Calculated properties

Task: estimate the r²SCAN+U result for KMgUBr$_{6}$ in No. 163.
Answer: DOS-weighted average of E − E$_{VBM}$ over occupied Br 4p states -3.34 eV